First-principles data

| crystal | case | functional | remark | net Bader charge of the iridium atom in the ground state [e] | QTAIM charge of Ir in the presence of the core hole, including the hole's charge [e] |
|---|---|---|---|---|---|
| Ir(111), with a quarter layer of O in fcc hollows (2×2) | surface Ir atom (bonded to 9 Ir, and to C of the adsorbate; 1.1 Å below the adsorbate-free surface's top heavy atom) beside reacted COS (split into CO (on Ir) and S (on Ir)), coverage 0.98 per nm² | r²SCAN on r²SCAN+rVV10 geometries | other products may be lower | 0.10 | -0.06 |